Calculated properties

HSE06 hybrid DFT predicts that tetragonal Ga₂Al₂ScN₅ [I-4m2] (biaxially strained by -1% in the (001) plane) has a strain perpendicular to the (001) plane of 1.078 %.
r2SCAN meta-GGA predicts that monoclinic Cu₂AgS₂O₁₀ [C2/m] has a V/N of 12 Å³ per atom.